CuScS2 (P3m1), F on S's site, site 1a at 0 0 0.62 / DFT-HSE06 / (1+/0) defect level above the top of the valence band 1.86 eV / (1+/0) defect level below the bottom of the conduction band 0.04 eV
monoclinic Ba2MgSi2O7, Gd(Ba) center / r2SCAN with HSE06 band edges (remark: further charges may be stable) / number of unpaired non-4f electrons (q = +1) 0.00 / number of unpaired non-4f electrons (q = 0) 1
sillimanite-type LiZn(SO4)F, (101)-oriented surface, terminated by O (out of S2O2) over SF (out of SOF) and O, from the bulk band edges / DFT-HSE06 / ionisation energy 9.69 eV
InAsS4 (I-4), Cr(In) center / r2SCAN+rVV10 with HSE06 band edges (remark: further charges may be stable) / (1-/3-) defect level above the top of the valence band 2.89 eV / (1-/3-) defect level below the bottom of the conduction band 0.05 eV
FeAsS (P21/c), (100) surface, ending in S over Fe, from the bulk band edges / DFT-HSE06 / ionisation energy 6.15 eV
spinel Dy2CdS4, (111)-oriented surface, terminated by half a layer of Dy over Cd, from the bulk band edges / DFT-HSE06 (remark: 4f levels left out) / CBM depth below vacuum 3.28 eV
Al4GeO8 (C2/m), H(i) center, in the growth that favours it most / r2SCAN with HSE06 band edges / formation energy ΔEf with the Fermi level at the center of the bandgap 0.89 eV
CrPaTe4 (C2/m) / DFT-HSE06 / calculated Eg (1L) 1.53 eV